Simulation summary

We ran HSE06 hybrid DFT on NiPtO$_{4}$ (nickel platinum oxide) [P2/m, monoclinic] (remark: doubtful: it includes the strain energy of another functional's geometry) and found that its energy of mixing from NiO2 and PtO2 in the P-3m1 structure is 31.86 meV/atom. When Ni$_{3}$PtO$_{8}$ (nickel platinum oxide) [P-3m1, trigonal] is calculated with r2SCAN meta-GGA (remark: doubtful: it includes the strain energy of another functional's geometry), the energy of mixing from NiO2 and PtO2 in the P-3m1 structure is 22.70 meV/atom.